In2SeS2 (space group I41/amd) by r2SCAN => enthalpy of formation -0.75 eV atom⁻¹